Calculated properties

formula & symmetry & functional & remark & D(E) averaged from about 0.4 eV below to about 0.4 eV above E$_{F}$ [states/eV per atom] \\
\hline
trigonal TaMoS$_{2}$Se$_{2}$ & P3m1 & DFT (LDA) & doubtful & 0.355 \\